Simulation summary

alpha-GdC2; DFT (r2SCAN); mass density 6.93 g cm⁻³; decomposition energy ΔE_d (compound minus competing phases) 32 meV/atom; crystal binding energy relative to isolated atoms 6.72 eV per atom; electronic DOS g(E_F) 0.26 per eV per atom; vs expt.: density = 6.9 g/cm³
tetragonal Ba11Sr4CaO16 (I4/mmm, No. 139); r2SCAN0; theoretical band gap E_g 4.40 eV
tetragonal Tl24Zn7SnCl40(100) slab (I-4m2, No. 119); DFT (r2SCAN) (remark: perhaps lowered by a distortion); surface energy per unit area 0.16 J m-2
Cu2BeSiTe4 (I-4); a search for surface states (r2SCAN) (remark: may differ on a face or cut of like energy); theoretical surface electronic gap from a semilocal exchange-correlation functional 0.00 eV
monoclinic MnPd8Te2 (C2/m, No. 12); DFT (r2SCAN) (remark: with most of the surface rearranged); mean surface energy of the equilibrium morphology 0.97 J m-2; proportion of the equilibrium particle surface occupied by the dominant facet type 22.5 %; particle flatness (Wulff model) 1.15; elongation of the Wulff shape 1.04; ECS sphericity 0.93; E_f of a 5 nm nanoparticle -0.166 eV per atom
KNd2NbO6 (C2/m); DFT (r2SCAN); E_f -3.26 eV per atom
Zr2Co2Zn (Immm); DFT (r2SCAN); net magnetic moment μ 0.00 μB per atom
CsCl-type NdCd; DFT (r2SCAN); V/N 28.4 Å³/atom